crystal, space group, case, theory, distance between As and its 2 nearest Al neighbours [Å], longitudinal force constant ΦL(As–Al) for the 2 Al atoms nearest to As [eV/Å²], d(As–Al) for the 3rd–4th nearest Al atoms [Å], As–Al bond-stretching force constant k (3rd–4th closest Al atoms) [eV/Å²]
alpha-Al2O3, R-3c, "As on O's site, charge -1", GGA-PBEsol, 2.13, 20.2, 2.22, 14.1